Task: estimate the PBEsol + dilute-defect thermodynamics result for Ti5Si3 (P6_3/mcm, #193) (Ti-rich by 0.2 at.%) (remark: the same calculation in r2SCAN missed its lab check on diffusion in compounds; a lower path may exist).
Answer: effective activation energy at 300 °C of diffusion by the Si vacancy, formation plus migration (in the basal plane) 5.29 eV, effective activation energy at 300 °C of diffusion by the Si antisite-vacancy pair, formation plus migration (in the basal plane) 10.89 eV, effective activation energy at 300 °C of diffusion by the Ti antisite-vacancy pair, formation plus migration (in the basal plane) 4.23 eV, effective activation energy at 300 °C of diffusion by the Si interstitial, formation plus migration (in the basal plane) 6.95 eV and effective activation energy at 300 °C of diffusion by the Ti interstitial, formation plus migration (in the basal plane) 4.56 eV

Task: estimate the r2SCAN + dilute-defect thermodynamics result for ZrSi (Cmcm, #63) (Si-rich by 0.2 at.%) (remark: this method missed its lab check on diffusion in compounds).
Answer: effective activation energy at 300 °C of diffusion by the Si vacancy, formation plus migration (along c) 4.71 eV, effective activation energy at 300 °C of diffusion by the Zr antisite-vacancy pair, formation plus migration (along c) 13.29 eV, effective activation energy at 300 °C of diffusion by the divacancy, formation plus migration (along c) 5.95 eV and effective activation energy at 300 °C of diffusion by the Si interstitial, formation plus migration (along c) 4.94 eV

Q: What does PBEsol + dilute-defect thermodynamics give for HfSi2 (Cmcm, #63) (Si-rich by 0.2 at.%) (remark: the same calculation in r2SCAN missed its lab check on diffusion in compounds)?
A: The effective activation energy at 300 °C of diffusion by the Si vacancy, formation plus migration (along c) is 1.59 eV, the effective activation energy at 300 °C of diffusion by the Hf antisite-vacancy pair, formation plus migration (along c) is 6.84 eV and the effective activation energy at 300 °C of diffusion by the Si interstitial, formation plus migration (along c) is 3.94 eV.

Task: estimate the r2SCAN + dilute-defect thermodynamics result for LaSi2 (I41/amd) (0.2 at.% excess La) (remark: this method missed its lab check on diffusion in compounds).
Answer: effective activation energy at 300 °C of diffusion by the Si vacancy, formation plus migration (in the basal plane) 0.60 eV and effective activation energy at 300 °C of diffusion by the La antisite-vacancy pair, formation plus migration (in the basal plane) 4.17 eV

Task: estimate the PBEsol + dilute-defect thermodynamics result for TiSi (Pnma, #62) (Ti-rich by 0.2 at.%) (remark: the same calculation in r2SCAN missed its lab check on diffusion in compounds).
Answer: effective activation energy at 300 °C of diffusion by the Si vacancy, formation plus migration (along c) 3.56 eV, effective activation energy at 300 °C of diffusion by the Ti vacancy, formation plus migration (along c) 7.58 eV, effective activation energy at 300 °C of diffusion by the divacancy, formation plus migration (along c) 5.87 eV and effective activation energy at 300 °C of diffusion by the Si interstitial, formation plus migration (along c) 7.42 eV

Q: What does r2SCAN + dilute-defect thermodynamics give for TaSi2 (P6222) (0.2 at.% excess Ta) (remark: this method missed its lab check on diffusion in compounds)?
A: The effective activation energy at 300 °C of diffusion by the Si vacancy, formation plus migration (in the basal plane) is 1.50 eV, the effective activation energy at 300 °C of diffusion by the Ta antisite-vacancy pair, formation plus migration (in the basal plane) is 2.49 eV and the effective activation energy at 300 °C of diffusion by the Si interstitial, formation plus migration (in the basal plane) is 5.65 eV.

Q: What does RPBE + dilute-defect thermodynamics give for NiSi (Pnma, #62) (Si-rich by 0.2 at.%) (remark: the same calculation in r2SCAN missed its lab check on diffusion in compounds)?
A: The effective activation energy at 300 °C of diffusion by the Si vacancy, formation plus migration (along b) is 3.24 eV, the effective activation energy at 300 °C of diffusion by the Ni antisite-vacancy pair, formation plus migration (along b) is 6.75 eV, the effective activation energy at 300 °C of diffusion by the divacancy, formation plus migration (along b) is 2.95 eV, the effective activation energy at 300 °C of diffusion by the Ni interstitial, formation plus migration (along b) is 4.13 eV and the effective activation energy at 300 °C of diffusion by the Si interstitial, formation plus migration (along b) is 2.54 eV.

Q: What does PBEsol + dilute-defect thermodynamics give for HfSi (Pnma) (0.2 at.% excess Hf) (remark: the same calculation in r2SCAN missed its lab check on diffusion in compounds)?
A: The effective activation energy at 300 °C of diffusion by the Si vacancy, formation plus migration (along a) is 3.84 eV, the effective activation energy at 300 °C of diffusion by the Hf antisite-vacancy pair, formation plus migration (along a) is 3.53 eV and the effective activation energy at 300 °C of diffusion by the Si interstitial, formation plus migration (along a) is 7.66 eV.

Q: What does PBEsol + dilute-defect thermodynamics give for ZrSi2 (Cmcm, #63) (Zr-rich by 0.2 at.%) (remark: the same calculation in r2SCAN missed its lab check on diffusion in compounds)?
A: The effective activation energy at 300 °C of diffusion by the Si vacancy, formation plus migration (along c) is 0.55 eV, the effective activation energy at 300 °C of diffusion by the Zr antisite-vacancy pair, formation plus migration (along c) is 2.04 eV and the effective activation energy at 300 °C of diffusion by the Si interstitial, formation plus migration (along c) is 4.93 eV.

Q: What does RPBE + dilute-defect thermodynamics give for PdSi (Pnma, #62) (Si-rich by 0.2 at.%) (remark: the same calculation in r2SCAN missed its lab check on diffusion in compounds)?
A: The effective activation energy at 300 °C of diffusion by the Si vacancy, formation plus migration (along a) is 2.40 eV and the effective activation energy at 300 °C of diffusion by the Pd interstitial, formation plus migration (along a) is 3.95 eV.

Q: What does PBEsol + dilute-defect thermodynamics give for W5Si3 (I4/mcm) (0.2 at.% excess W) (remark: the same calculation in r2SCAN missed its lab check on diffusion in compounds; a lower path may exist)?
A: The effective activation energy at 300 °C of diffusion by the Si vacancy, formation plus migration (in the basal plane) is 6.26 eV, the effective activation energy at 300 °C of diffusion by the Si antisite-vacancy pair, formation plus migration (in the basal plane) is 7.18 eV, the effective activation energy at 300 °C of diffusion by the W antisite-vacancy pair, formation plus migration (in the basal plane) is 5.80 eV and the effective activation energy at 300 °C of diffusion by the W interstitial, formation plus migration (in the basal plane) is 6.83 eV.

Task: estimate the r2SCAN + dilute-defect thermodynamics result for RhSi (Pnma, #62) (Rh-rich by 0.2 at.%) (remark: this method missed its lab check on diffusion in compounds).
Answer: effective activation energy at 300 °C of diffusion by the Si vacancy, formation plus migration (along c) 2.22 eV and effective activation energy at 300 °C of diffusion by the Si interstitial, formation plus migration (along c) 5.02 eV